TiZn in P4/mmm was studied in r2SCAN, where its nearest neighbours (Ti–Zn) equals 2.78 Å.
BaAlB4O8(OH)·H2O in C2/c was studied in r2SCAN, where its nearest neighbours (H–O) equals 0.97 Å, its nearest neighbours (B–O) equals 1.35 Å, its nearest neighbours (Al–O) equals 1.80 Å and its nearest neighbours (Ba–O) equals 2.64 Å.
Within r2SCAN, Sr3TiTa4O15 in Pc is found to have a nearest neighbours (Ti–O) of 1.84 Å, a nearest neighbours (Ta–O) of 1.89 Å and a nearest neighbours (Sr–O) of 2.57 Å.
TaNb3In2C2 in P3m1 was studied in r2SCAN, where its nearest neighbours (Ta–C) equals 2.18 Å, its nearest neighbours (Nb–C) equals 2.19 Å and its nearest neighbours (Nb–In) equals 3.03 Å.
CsK2Mn(PO4)2 in C2/m was studied in r2SCAN+U, where its nearest neighbours (P–O) equals 1.52 Å, its nearest neighbours (Mn–O) equals 1.94 Å, its nearest neighbours (K–O) equals 2.76 Å and its nearest neighbours (Cs–O) equals 3.07 Å.
Sc4Pd2InGa in R-3m was studied in r2SCAN, where its nearest neighbours (Sc–Ga) equals 2.82 Å, its nearest neighbours (Sc–Pd) equals 2.85 Å and its nearest neighbours (Sc–In) equals 2.96 Å.
Within r2SCAN, Y2RuSn2 in Ibam is found to have a nearest neighbours (Ru–Sn) of 2.72 Å and a nearest neighbours (Y–Ru) of 2.88 Å.
Mn(N2H5)Cl3·2H2O in P21/c was studied in r2SCAN+U+rVV10, where its nearest neighbours (H–O) equals 0.98 Å, its nearest neighbours (N–H) equals 1.03 Å, its nearest neighbours (H–Cl) equals 2.15 Å and its nearest neighbours (Mn–O) equals 2.17 Å.
Within r2SCAN, Sr5Pd4 in C2/m is found to have a nearest neighbours (Pd–Pd) of 2.80 Å and a nearest neighbours (Sr–Pd) of 3.10 Å.
Pd7Cu2Ag3 in Fmmm was studied in r2SCAN, where its nearest neighbours (Cu–Ag) equals 2.72 Å, its nearest neighbours (Pd–Pd) equals 2.72 Å and its nearest neighbours (Pd–Ag) equals 2.75 Å.
Within r2SCAN, Cu3Ag in Pmmm is found to have a nearest neighbours (Cu–Cu) of 2.47 Å and a nearest neighbours (Cu–Ag) of 2.67 Å.
Ba4BiAsI2 in P2/m was studied in r2SCAN+rVV10, where its nearest neighbours (Ba–As) equals 3.28 Å, its nearest neighbours (Ba–Bi) equals 3.41 Å and its nearest neighbours (Ba–I) equals 3.65 Å.